[r2SCAN] cubic AuAl₂ (purple plague) (Fm-3m, No. 225), interstitial argon (Arᵢ), ground-state configuration, Ar adjacent to 8 Al and 6 Au: partial charge on argon from Bader analysis = -0.31 e, argon atomic volume V from Bader partitioning = 15.3 Å^3